Simulation summary

Formula & Case & Theory & Minimum nonbonded Ge(ads)···F(surf) distance [angstrom] & Largest Ge-H bond length change upon adsorption [angstrom] \\
\hline
GeH4 on fluorinated TiO2(101) (anatase) carrying 5.2 terminal F and 5.2 bridging F per square nanometre & 0.86 intact molecules per nm² & r²SCAN+rVV10 & 3.35 & 0.003 \\